First-principles data

Compound; Symmetry; Case; Theory; Remark; Result
Si/Ti-terminated TiSi(210) with H at the transition state for inward diffusion; -; axes b < c < a, 1.0 H atoms/nm², between its most stable site on the surface and that up to 2.15 Å deep; rev-vdW-DF2; -; "frozen-host vibration frequency of the hydrogen atom for the softer of its two modes transverse to the path 1149 cm⁻¹; H vib. freq. (fixed host, higher of 2 modes ⊥ to path) 1820 cm⁻¹"
the reactant complex of the gas-phase ligand exchange Ta(CH3)3Cl2 + Zn(C2H5)2 → Ta(C2H5)(CH3)2Cl2 + Zn(C2H5)(CH3); -; singlet; ωB97X-D3(BJ); -; "length of the Ta–C bond that is cleaved in the reaction 2.15 Å; bond order (Mayer) of the Ta–C bond broken on going from reactants to products 1.11; length of the Zn–C bond that is cleaved in the reaction 1.96 Å; bond order (Mayer) of the Zn–C bond broken on going from reactants to products 0.97; tantalum–carbon distance for the bond that the reaction forms 3.95 Å; Mayer bond order of the Ta–C bond formed in the reaction 0.02"
gas-phase ligand-exchange reaction Sn(CH₃)₂Cl₂ + Al(CH₃)₃ → Sn(CH₃)₃Cl + Al(CH₃)₂Cl; -; -; transition-state theory with Eckart tunneling on PW6B95-D3(BJ)//ωB97X-D3(BJ); "not checked against measurements; overstated, as the saddle lies below the reactants"; "log₁₀ of the second-order rate constant (cm³ molecule⁻¹ s⁻¹) in the infinite-pressure limit at 100 °C -16.0; log₁₀ of the second-order rate constant (cm³ molecule⁻¹ s⁻¹) in the infinite-pressure limit at 200 °C -15.8; log₁₀ of the second-order rate constant (cm³ molecule⁻¹ s⁻¹) in the infinite-pressure limit at 300 °C -15.7; log₁₀ of the second-order rate constant (cm³ molecule⁻¹ s⁻¹) in the infinite-pressure limit at 400 °C -15.5"
amorphous oxide with a metal composition of In:Ga:Zn = 1:2:1; -; O atom (bonded to 1 In and 2 Ga at 1.86 to 2.14 Å), defect-free, melt-quenched sample 6; r2SCAN; "such values missed their lab check; a learned potential made the glass"; "nuclear quadrupole coupling constant C_Q of ¹⁷O 5.45 MHz; ηQ 0.18"
F⁻ attack on a Ge(OH)F₂-SiH₃ cluster representing SiGe with Ge–Si bond rupture in aqueous medium; -; explicit solvation by 3 further H2O, 1 mol dm⁻³ etchant, by an associative mechanism; r2SCAN-D4/SMD//B3LYP-D4; "this method missed its lab check; the change with temperature is unreliable; ωB97M-V's barriers for Ge and SiGe are far above those from measured etch rates"; lg(k/s⁻¹) per bond from Eyring theory at 80 °C and c(etchant) = 1 mol/L -8.5
amorphous oxide with a metal composition of In:Ga:Zn = 3:1:1; -; O atom (bonded to 2 In, 1 Ga and 1 Zn at 1.98 to 2.23 Å), defect-free, melt-quenched sample 7; r2SCAN; "such values missed their lab check; a learned potential made the glass"; "nuclear quadrupole coupling constant C_Q of ¹⁷O -3.53 MHz; ηQ 0.64"
α-cristobalite SiO2(101) with 4.9 F per nm², then modified (added HF: 3.7 per nm²); -; recoil ejection of SiF2(OH) from the surface, kick along the outward normal to the group SiF2(OH) as a whole, which has 1 Si-O bond to the surface and whose Si lies 1.03 Å below the highest atom, 1.63 nm² cell at 0 K; PBEsol on r2SCAN geometries; not checked against measurements; single-point removal energy of neutral SiF₂(OH) with no geometry optimization 6.78 eV
aqueous Si-N bond rupture in the Si(OSiH₃)₃-NHSiH₃ cluster model of Si oxynitride with H₂F₃⁻ as the etching species; -; explicit solvation by 3 further H2O, 1 mol dm⁻³ etchant, by an associative mechanism; LC-ωPBE-D3(BJ)/SMD//B3LYP-D4; "this method missed its lab check; ωB97M-V's Si-N barriers are far below those from measured etch rates"; "Gibbs free energy of activation ΔG‡ at 25 °C for the greatest climb from the reactants or any previously reached minimum 59.1 kJ/mol; lg(k/s⁻¹) per bond from Eyring theory at 25 °C and c(etchant) = 1 mol/L 2.4"
otherwise H-covered 3C-SiC(001)-2×1; -; reaction H(g) + NH2* → NH* + H2(g) (abstraction by a radical) at a surface Si atom, neighbouring Si atom carrying H, lateral cell area 1.52 nm²; rev-vdW-DF2//r2SCAN+rVV10; "not checked against measurements; an electron probably moves on adsorption; the surface has already gained unpaired spins"; pre-reaction adsorption energy, negative when bound -0.87 eV
HfZrO₄ (hafnium zirconium oxide); Pc; vacancy–La complex (VO–LaZr), polar orthorhombic phase, Hf and Zr in alternate (001) planes, charge +1, on the O site with 2 Zr at 2.04 to 2.16 Å and 1 Hf at 2.13 Å, atom: O with 2 Hf at 2.10 to 2.22 Å, 1 Zr at 2.17 Å and 1 La at 2.45 Å, 2.4 Å from the defect; HSE06 ΔSCF on r2SCAN geometries; such values missed their lab check; "ΔEB(O 1s) relative to the same site in the perfect lattice -0.28 eV; O 1s binding energy minus its site-averaged value in the defect-free lattice -0.05 eV"
amorphous In-Ga mixed oxide with a molar In-to-Ga ratio of 1:2; -; "O atom (bonded to 1 In and 3 Ga; 3.75 Å from the defect) at an O vacancy holding two H (charge +2; as one H on metal and a hydroxyl; the missing O was bonded to 1 In and 2 Ga; nearest metals Ga at 1.9 Å, In at 2.2 Å, Ga at 2.5 Å, Ga at 2.8 Å and Ga at 3.6 Å)"; r2SCAN; "not checked against measurements; a learned potential made the glass; without the cell's charged background, about 0.2 eV higher per unit of positive charge; with the core hole its sign may differ"; "O 1s binding energy shift in the initial-state approximation, relative to the O mean in the pristine film 0.26 eV; initial-state ΔBE(O 1s) vs. the same atom without the defect 0.13 eV"
SiO₂ film on (112̄0)-oriented 4H-SiC; -; "O atom (bonded to 2 Si at 1.61 Å with an angle of 164°; 2.0 Å from the defect's centre; 4.1 Å into the amorphous SiO2 from the interface) at an O vacancy (charge 0; 4.4 Å into the amorphous SiO2 from the interface) in a stack"; PBEsol ΔSCF on HSE06 geometries; "atoms' shifts narrowly missed their lab check; one small model of the interface"; "O 1s CLS vs. the same atom with the defect absent -0.03 eV; O 1s binding-energy shift excluding final-state screening, vs. the same atom with no defect 0.13 eV; ΔEB^final(O 1s), screening term only, vs. the same atom without the defect -0.16 eV"
zinc-blende GaAs; F-43m; Se on As's site next to a vacancy of Ga, in its lowest form at each charge; DD-r2SCAN; the spin is unsure; "(0/-) charge transition level above the VBM 0.29 eV; pressure derivative of the (0/-1) level position above the valence-band maximum -6 meV/GPa; rate of change with pressure of EC − ET for the (0/-1) level 120 meV/GPa"
bare (1̄11) surface of monoclinic ZrO₂; -; "surface Zr atom (bonded to 6 O, and to O of the adsorbate; 1.3 Å below the adsorbate-free surface's top heavy atom) beside intact adsorbed H2O, θ = 0.75 nm⁻²"; PBEsol ΔSCF on r2SCAN+rVV10 geometries; "its lab check passed, but had no case like this; at best metastable, as a reacted form is lower; less sure for a transition metal in a compound"; Zr 3d5/2 BE shift from the substrate signal 0.07 eV
amorphous In-Zn oxide (In:Zn = 1:3); -; O atom (neighbours Zn at 1.94 Å (which has 4 O), Zn at 1.95 Å (5 O), Zn at 1.96 Å (4 O), Zn at 2.04 Å (4 O)), defect-free, quenched sample 7, 1 eV broadening, energy scale calibrated to ZnO's measured peak; r2SCAN with a full core hole; "such values missed their lab check; a learned potential made the glass"; "photon energy at which the O K-edge absorption cross section first reaches 0.25 Mb 532.06 eV; absorption-weighted mean photon energy ⟨E⟩ at the O K edge from 528 to 548 eV 538.88 eV; energy of the 1st of 4 peaks in the oxygen K-edge X-ray absorption spectrum 534.4 eV; hν at the 2nd of 4 O K-edge absorption maxima 538.3 eV; oxygen K-edge NEXAFS peak position (3rd peak out of 4) 541.3 eV; O K-edge XAS peak position (4th of 4 peaks) 543.9 eV"
MoI₄* → MoI₃* + I* on Mo₃Si(110), Si-terminated, 3.7 N(CH₃)₂ nm⁻² precoverage; -; surface cell area 1.35 nm²; rev-vdW-DF2; "the barrier may be too high, as the path starts above the reactants' lowest state; the layer rearranges into a higher form than its reference, and a lower one may exist; the search may have missed a lower arrangement of the layer"; "dTS(Mo-I), breaking bond 3.80 Å; imaginary frequency of the transition state (magnitude, rigid slab) 17 cm⁻¹; q_Bader(ads) at the TS -0.88 e; ΔZPE‡ (forward) -0.01 eV"
gaseous ZnCl2(OMe2); -; name: dichloro(dimethyl ether)zinc; binary-encounter-Bethe (BEB) theory on G0W0 levels//ωB97X-D3(BJ); this method missed its lab check; total electron ionization (EI) cross-section maximum 16.6 Å²
zinc-blende GaP; F4̄3m; Cd–Cd complex (CdGa–CdGa), charge -1, spin 1/2, about C2v symmetry, nucleus: Ga with 4 P at 2.33 to 2.37 Å, 4.48 Å from the atom with the most spin, mean of 4 alike; r2SCAN on HSE06 geometries; -; Voronoi spin population of the atom -0.001 electrons
fluorinated wurtzite ZnO(10-10), with 11.9 F per nm²; -; "surface Zn atom (bonded to 3 F and O, and to Cl of the adsorbate; 1.4 Å below the adsorbate-free surface's top heavy atom) beside reacted AlCl3 (split into AlCl2 (on F and O) and Cl (on Zn)), coverage 0.75 per nm²"; HSE06 ΔSCF on r2SCAN+rVV10 geometries; "its lab check passed, but had no case like this; the surface is metastable, as it has a lower form; its calibration, in a metal, may not carry over; other products may be lower"; Zn 2p3/2 core-level binding energy (CLBE, from the surface's pre-adsorption vacuum level, aligned to one measured peak) 1028.87 eV
diamond-cubic Ge; Fd3̄m; Zn interstitial (Znᵢ), at the measured lattice, charge +1, spin 1/2, about Td symmetry, nucleus: Zn with 10 Ge at 2.56 to 2.88 Å, part of the defect and with the most spin; HSE06; "probably depends on the cell's size; the isotropic part lacks core polarization"; "isotropic part of the zinc-67 hyperfine coupling 853 MHz; axial hyperfine parameter b(⁶⁷Zn) (where A∥ = a + 2b) 0.00 MHz"
O vacancy with added S near the amorphous La₂O₃/amorphous SiO₂ interface; -; within non-crystalline La₂O₃, 1.8 Å from interface no. 1; r2SCAN; "one site in one model; a nearby site is lower; a lower state of another sort isn't counted; the defect moves or rebonds away from this site; includes a wider rearrangement of the stack; its depth differs with its charge; not checked against measurements"; energy gain on capture of a free S atom (positive if bound) without change of the charge state +1 5.45 eV
β-Si₃N₄; -; Bi dopant on a Si site (BiSi), charge -2, spin 1/2, about Cs symmetry, nucleus: N with 3 Si at 1.74 to 1.75 Å, 3.3 Å from the atom with the most spin, mean of 2 alike; HSE06; -; "smallest-magnitude principal value of the ¹⁴N hyperfine tensor 3.32 MHz; ¹⁴N HFC principal value Aii (second largest in magnitude) 3.36 MHz; A(¹⁴N) principal value (largest in magnitude) 5.48 MHz; core polarisation term of the ¹⁴N isotropic HFCC -0.58 MHz"
splitting of surface-bound SiH₂I₂ into adsorbed SiH₂I and one iodine adatom on the silicon-terminated (112) face of tetragonal MoSi₂ precovered with 6.5 bromine atoms per square nanometer; -; surface cell area 1.24 nm²; optB88-vdW//rev-vdW-DF2; "the same calculation in rev-vdW-DF2 missed its lab check on clean surfaces' barriers; the layer has a lower arrangement that the search missed; the barrier may be too high, as the path starts above the reactants' lowest state; the surface itself rearranges; the layer rearranges into a higher form than its reference, and a lower one may exist; it binds differently on the clean surface"; coverage-induced shift of the transition-state energy from its clean-surface value, both relative to the gas phase 2.07 eV
surface decomposition of SiBrI* to SiI* + Br* on the Si termination of Mo₅Si₃(110); -; -; optB88-vdW//rev-vdW-DF2; the same calculation in rev-vdW-DF2 missed its lab check; activation energy from the adsorbed reactant 0.61 eV
bare Ti(0001) surface; -; reacted HfCl4 (split into Cl2Hf (on Ti) and 2 × Cl (on Ti)), θ = 0.84 nm⁻²; r2SCAN on r2SCAN+rVV10 geometries; other products may be lower; work function (WF) of the surface with the adsorbed species 3.87 eV
Mg₃CdTe₄ (magnesium cadmium telluride); P4̄3m; Ta interstitial (Taᵢ), atomically ordered alloy; DD-RSH-CAM; "a lower state may be missing; a further charge may be stable; this method missed its lab check"; "highest stable charge q 3 e; lower end of the stable charge-state range -1 e"
rutile TiO₂ with 2 Al_Ti and 1 V_O per 8-f.u. cell; -; (101) film strained to lattice-match IrO₂, minimum-energy configuration among those sampled, P1 space group, ideal rutile coordinate system; r2SCAN+rVV10; "not checked against measurements; the film keeps a shear from its dopants' order"; "lattice constant a 4.589 Å; b-axis length 4.474 Å; cell parameter along the c axis 2.958 Å"
amorphous In-Ga mixed oxide with a molar In-to-Ga ratio of 1:5; -; "In atom (neighbours O at 2.16, 2.17, 2.22 and 2.23 Å; nearest metal Ga at 3.14 Å; 4.79 Å from the defect) with the most spin in its sphere at an O vacancy holding one H (charge 0; as H on metal; the missing O was bonded to 1 In and 2 Ga; nearest metals Ga at 1.9 Å, In at 2.2 Å, Ga at 2.3 Å, Ga at 3.1 Å and Ga at 3.5 Å)"; LAK on r2SCAN geometries; "a learned potential made the glass; this form is never the stable one in HSE06"; "site-projected s spin magnetisation (PAW sphere) 0.125 electrons; p-projected spin density integrated over the atomic PAW sphere 0.079 electrons; d-projected spin population within the atomic PAW sphere 0.005 electrons"
N₂H₄* dissociating to NH₂NH* + H* on Ru(101̄5) at 1.2 chd/nm²; -; 1.69 nm² cell, chd: 1,3-cyclohexadiene; rev-vdW-DF2; -; "dTS(N-H), breaking bond 1.52 Å; imaginary frequency of the transition state (magnitude, rigid slab) 1218 cm⁻¹; q_Bader(ads) at the TS -0.21 e; ΔZPE‡ (forward) -0.25 eV"
monoclinic Ga₂O₃; -; Se dopant on an O site (SeO), 4-coordinate O site, mean O–Ga bond length 2.01 Å, spin-only moments 1 μB (charge +5) and 0 μB (charge +4); r2SCAN + one-dimensional multiphonon theory with HSE06 coupling; "it has rearranged away from the named sites; one charge is never the lowest (negative U); an unsure charge correction; one charge would lose its carrier to a band; from an extrapolated curve; other routes probably dominate; such values missed their lab check badly, and real capture can be far faster"; direct nonradiative multiphonon electron capture cross section at room temperature, initial charge state +5 3e-22 cm²
O vacancy near the interface of HfO2/SiO2 on Si(001) (model 2); -; 1.1 Å deep in a-HfO₂, measured from interface 3, the 2nd SiO₂/HfO₂ interface, coordinated by 2 Hf and 1 Si; HSE06; one site in one model; "net spin moment, q = 0 0.00 μB; shortest Si-Hf distance across the vacancy in charge state 0 2.85 Å"
TaN (tantalum nitride); P6̄2m; Br diffusing interstitially, in its stable configuration Br displaces N and occupies its site, along [001], where diffusion is fastest; r2SCAN+rVV10 + harmonic transition-state theory on rescaled r2SCAN geometries and vibrations; "not checked against measurements; the small cell strains the interstitial, raising its energy; the small cell strains the saddle, raising its energy; one saddle of the network is mostly a move of host atoms, with an assumed prefactor; a lower path may have been missed; most of the impurity would be trapped at vacancies, so a measured diffusivity would be lower"; "log10 of the diffusion coefficient in m²/s at 100 °C -56.9; log10 of the diffusion coefficient in m²/s at 400 °C -34.3; log10 of the diffusion coefficient in m²/s at 800 °C -23.9; Arrhenius activation energy Ea of diffusion at 400 °C 3.75 eV; base-10 logarithm of the Arrhenius prefactor for diffusion in m²/s at 400 °C -6.2"